## bare TiN(100), tricarbonyl(trimethylenemethane)ruthenium adsorbed on a full inhibitor layer of benzaldehyde (bound by benzaldehyde → benzaldehyde*; 2.2 per nm²), less one molecule per cell,, 1.78 nm² cell
transition-state theory on r²SCAN+rVV10 results
remark: not checked against measurements; with estimated vibrations
Arrhenius desorption activation energy of the intact molecule at 250 °C: 1.05 eV
log10 of the prefactor of molecular desorption in s⁻¹ at 250 °C: 19.3
log10(k_des/s⁻¹) for molecular desorption at 150 °C: 6.8
log10(k_des/s⁻¹) for molecular desorption at 250 °C: 9.2
log10(k_des/s⁻¹) for molecular desorption at 350 °C: 10.9

## clean Ru(0001), reaction Hf(MeCp)2Me(OMe) → C14H19HfO* + H* (by C-H scission; Hf(MeCp)2Me(OMe) = methoxo(methyl)bis(methylcyclopentadienyl)hafnium), slab cell with a surface area of 1.01 nm²
rev-vdW-DF2//r²SCAN+rVV10 results
remark: r2SCAN+rVV10 missed its lab check on barriers; crowded by its periodic images; other bonds change too; the adsorbed molecule has a nearly broken bond
surface reaction barrier starting from the adsorbed state: 0.13 eV